Simulation summary

With MS-B86bl, we obtain for the (001) surface of Ag3Te2 (P-421m) (15.4 Å film) (remark: doubtful: it includes the strain energy of another functional's geometry) a surface energy of 0.16 J/m².
Calculations on the (010) surface plane of Nb2 Te3 (#12) (film thickness 7.3 Å) with HSE (remark: doubtful: it includes the strain energy of another functional's geometry) yield a surface energy of 0.74 J/m².
Calculations on the (001) surface of BaAsF (Cmcm) (8.7 Å film) with optPBE-vdW (remark: doubtful: it includes the strain energy of another functional's geometry) yield a surface energy of 0.52 J/m².
Calculations on the (110) surface plane of Ag2 Cu7 (#71) (film thickness 4.2 Å) with MACE-MPA-0 (machine-learned potential) yield a surface energy of 1.06 J/m².
With MACE-MPA-0 (machine-learned potential), we obtain for the (112̄0) surface plane of Ir1 Ni2 Sb6 (#162) (film thickness 6.6 Å) a surface energy of 0.78 J/m².
Calculations on the (101̄0) surface plane of Al3 Au2 Hf3 Ir1 (#189) (film thickness 11.6 Å) with r2SCAN+SOC (remark: doubtful: it includes the strain energy of another functional's geometry) yield a surface energy of 2.04 J/m².
With WC, we obtain for the (112̄0) surface plane of Sc2 Y3 (#166) (film thickness 6.8 Å) (remark: doubtful: it includes the strain energy of another functional's geometry) a surface energy of 1.33 J/m².
With DFT-LDA, we obtain for the (101) surface of Ca4PtAu (P4/mmm) (16.2 Å film) (remark: doubtful: it includes the strain energy of another functional's geometry) a surface energy of 0.60 J/m².
Calculations on the (100) surface plane of Hf1 Pt1 Zn1 (#63) (film thickness 4.3 Å) with PET-MAD-S 1.6 (machine-learned potential) yield a surface energy of 1.97 J/m².
Calculations on the (010) surface plane of As1 Rh1 Te1 (#14) (film thickness 12.3 Å) with GGA-PBEsol yield a surface energy of 1.17 J/m².
Calculations on the (112̄0) surface plane of S2 Se1 Zn3 (#156) (film thickness 7.7 Å) with r²SCAN yield a surface energy of 0.47 J/m².
With sX-LDA, we obtain for the (101̄0) surface plane of strontium telluride (#194) (film thickness 11.9 Å) (remark: doubtful: it includes the strain energy of another functional's geometry) a surface energy of 0.53 J/m².
Calculations on the (110) surface plane of Cu1 Nb2 Ti1 (#99) (film thickness 4.6 Å) with PET-MAD-S 1.6 (machine-learned potential) yield a surface energy of 2.12 J/m².
With GGA-PBEsol, we obtain for the (101̄0) surface plane of Br6 Cr1 Li1 Rb2 (#164) (film thickness 18.9 Å) a surface energy of 0.10 J/m².
With GGA-PBEsol, we obtain for the (101) surface plane of ordered Sn₀.₅Ge₀.₅Se₂ (#112) (film thickness 10.1 Å) a surface energy of 0.19 J/m².
Calculations on the (110) surface plane of Al1 Li2 Pt1 (#216) (film thickness 8.5 Å) with r²SCAN yield a surface energy of 1.10 J/m².
Calculations on the (010) surface plane of titanium orthosilicate (#65) (film thickness 12.6 Å) with r²SCAN yield a surface energy of 1.18 J/m².
Calculations on the (0001) surface plane of Mo1 Ta2 Ti6 (#147) (film thickness 11.2 Å) with PET-OMat-S (machine-learned potential) yield a surface energy of 1.98 J/m².
With PET-MAD-S 1.6 (machine-learned potential), we obtain for the (111) surface of L12 Pt3In (Pm-3m) (4.6 Å film) a surface energy of 1.48 J/m².
Calculations on the (010) surface plane of Ni1 Pd2 Te2 (#72) (film thickness 5.6 Å) with MACE-MPA-0 (machine-learned potential) yield a surface energy of 0.20 J/m².
Calculations on the (010) surface plane of Al4 Au1 Pd1 Y2 (#38) (film thickness 6.5 Å) with PET-MAD-S 1.6 (machine-learned potential) yield a surface energy of 1.50 J/m².
Calculations on the (100) surface of Cs2Rb2OAt2 (I4/mmm) (11.3 Å film) with DFT-LDA (remark: doubtful: it includes the strain energy of another functional's geometry) yield a surface energy of 0.21 J/m².
Calculations on the (100) surface plane of As2 Fe4 Y1 (#136) (film thickness 7.1 Å) with GGA-PBEsol yield a surface energy of 1.88 J/m².
With GGA-PBEsol, we obtain for the (010) surface plane of Nb1 Ti3 (#38) (film thickness 4.7 Å) a surface energy of 1.98 J/m².
With r²SCAN, we obtain for the (001) surface of Cu2InSn (Pmmn) (21.3 Å film) a surface energy of 0.91 J/m².
Calculations on the (100) surface plane of Ge1 Sc1 Tb1 (#139) (film thickness 8.4 Å) with SevenNet-l3i5 (machine-learned potential) yield a surface energy of 0.88 J/m².
Calculations on the (100) surface plane of Mg5 Zn4 (#139) (film thickness 8.7 Å) with HSE (remark: doubtful: it includes the strain energy of another functional's geometry) yield a surface energy of 0.75 J/m².
Calculations on the (100) surface plane of Ca1 O2 Y2 (#139) (film thickness 7.8 Å) with r²SCAN yield a surface energy of 0.82 J/m².
With r2SCAN+D3(BJ)-ATM, we obtain for the (101̄0) surface plane of Cu1 Hf6 Te2 (#189) (film thickness 19.5 Å) a surface energy of 1.57 J/m².
With HSE, we obtain for the (112̄0) surface plane of P1 Te1 Y2 (#194) (film thickness 8.1 Å) (remark: doubtful: it includes the strain energy of another functional's geometry) a surface energy of 1.15 J/m².
Calculations on the (001) surface plane of Ca1 In2 Pd1 (#63) (film thickness 7.7 Å) with r2SCAN+SOC (remark: doubtful: it includes the strain energy of another functional's geometry) yield a surface energy of 1.09 J/m².
Calculations on the (10-10) surface of Y6RuGa2 (P-62m) (6.7 Å film) with optPBE-vdW (remark: doubtful: it includes the strain energy of another functional's geometry) yield a surface energy of 1.14 J/m².